DFT results

Crystal	Space group	Case	Method	Result
Ti2GaN	R3m	fixed Ti2AlN cell	r2SCAN meta-GGA	resistivity times mean free path, ρλ (in the basal plane) 14.10 10⁻¹⁶ Ω m²; resistivity times mean free path, ρλ (along c) 22.39 10⁻¹⁶ Ω m²
ZnLaSn	P4/nmm	-	DFT (PBEsol)	resistivity times mean free path, ρλ (in the basal plane) 17.02 10⁻¹⁶ Ω m²; resistivity times mean free path, ρλ (along c) 29.48 10⁻¹⁶ Ω m²; Poisson's ratio (Hill average) 0.302; longitudinal speed of sound in a polycrystal 3.792 km/s; transverse speed of sound in a polycrystal 2.019 km/s; elastic Debye temperature 229.4 K
TaPt2Ag	P4/mmm	-	r2SCAN meta-GGA	resistivity times mean free path, ρλ (in the basal plane) 11.34 10⁻¹⁶ Ω m²; resistivity times mean free path, ρλ (along c) 12.02 10⁻¹⁶ Ω m²
SrPd3Au2	P6/mmm	-	DFT (PBEsol)	resistivity times mean free path, ρλ (in the basal plane) 17.79 10⁻¹⁶ Ω m²; resistivity times mean free path, ρλ (along c) 11.71 10⁻¹⁶ Ω m²; Poisson's ratio (Hill average) 0.319; longitudinal speed of sound in a polycrystal 4.050 km/s; transverse speed of sound in a polycrystal 2.088 km/s; elastic Debye temperature 260.4 K